First-principles data

optB86b-vdW run on cubic Ge₃N₄ (I-43d, No. 220), neutral germanium vacancy, 28 atoms per supercell finished: total spin magnetic moment of the cell = 4.001 Bohr magnetons, maximum local spin moment = 0.480 Bohr magnetons
PBE+D3(BJ) run on monoclinic PtZrSe₄ (P2/m, No. 10), ultrathin sheet, 3L (remark: doubtful: the cells may differ in a second way, such as a distortion that only some of them made, so their differences needn't come from the stated change) finished: theoretical band-gap energy = 0.20 eV